Calculated properties

| Compound | Symmetry | Functional | Remark | Result |
|---|---|---|---|---|
| tetragonal CuNi14Ti | P4/mmm, No. 123 | r2SCAN meta-GGA | - | theoretical Eg 0.00 eV |
| rhombohedral SnTb2I2 | R-3m, No. 166 | r2SCAN+rVV10 | - | electric field gradient (EFG) Vzz at tin nuclei -0.71 ×10²¹ V/m²; Sn quadrupolar asymmetry parameter ηQ 0.00; electric field gradient (EFG) Vzz at iodine nuclei -2.39 ×10²¹ V/m²; I quadrupolar asymmetry parameter ηQ 0.00; magnitude of CQ(I) 39.8 MHz; highest NQR transition frequency for I 12.0 MHz |
| rhombohedral Cr2CAs | R-3m, No. 166 | r2SCAN meta-GGA | - | largest on-site spin moment (sphere-integrated) 2.06 μ_B |
| HfZrRu2 | Fm-3m | r2SCAN meta-GGA | metallic, and in good metals electrons carry most of the heat | Wiedemann–Franz electronic thermal conductivity at room temperature 110 W/mK; bulk-to-shear modulus ratio 2.03; longitudinal elastic wave velocity (vl) 5.39 km s⁻¹; S-wave velocity VS 2.94 km s⁻¹; Debye sound velocity vD 3.28 km s⁻¹; Debye temp. 379 K; amorphous limit of the lattice thermal conductivity 0.95 W/mK |
| Mg6Ag2Ga | Immm | r2SCAN meta-GGA | - | ε2^inter(3 eV) 5.0; ε2^inter(5 eV) 1.2 |
| tetragonal CaCsI2Cl | P4/mmm, No. 123 | r2SCAN+rVV10 shifted to the HSE06 gap | - | ordinary refractive index at 589 nm 1.85; RI at 589 nm (along c) 1.79 |
| monoclinic GaBa3I2 | C2/m, No. 12 | r2SCAN+rVV10 | - | formation enthalpy -1.23 eV/atom |
| orthorhombic YbBr2 | Pbca, No. 61 | r2SCAN+rVV10 | - | electric field gradient (EFG) Vzz at ytterbium nuclei 3.72 ×10²¹ V/m²; Yb quadrupolar asymmetry parameter ηQ 0.88 |
| antiperovskite AlCo3C | - | r2SCAN meta-GGA | - | ε2^inter(0.5 eV) 16; ε2^inter(0.75 eV) 23; ε2^inter(1 eV) 17; ε2^inter(1.25 eV) 14; ε2^inter(1.5 eV) 12; ε2^inter(2 eV) 22 |
| CoSO4 | Pnma | r2SCAN+U | - | ⟨q_Bader⟩(Co) 1.52 e; ⟨q_Bader⟩(S) 4.10 e; ⟨q_Bader⟩(O) -1.41 e |
| trigonal Sn2Ti4CN | P-3m1, No. 164 | r2SCAN meta-GGA | - | λ at the reflectance dip 390 nm; reflectance at the dip 42 % |
| BaRhSn3 | I4mm | r2SCAN meta-GGA | - | λ at the reflectance dip 560 nm; reflectance at the dip 47 % |
| Rh2Lu2O7 pyrochlore | - | HSE06 hybrid DFT | - | maximum magnitude of the atomic-sphere moment μ(Rh) 0.61 μ_B |
| tetragonal Al4Au3RuLa2 | P-4m2, No. 115 | r2SCAN meta-GGA | - | shortest Au–Al bond length 2.54 Å; shortest Ru–Al bond length 2.54 Å; shortest La–Au bond length 3.33 Å |
| monoclinic MnCoLi3O6 | C2, No. 5 | r2SCAN+U shifted to the HSE06 gap | - | theoretical excess of the optical onset over the energy gap 0.05 eV; photon energy at which the direct absorption coefficient reaches 10 μm⁻¹ 2.04 eV; α_direct at λ = 589 nm 12 per μm; maximum theoretical PV efficiency for a 0.5-micrometer-thick absorber (direct absorption only) 25.9 % |
| triclinic C8H12FNO4S | P-1, No. 2 | r2SCAN+rVV10 | - | electron effective mass m* 9.00 m0 |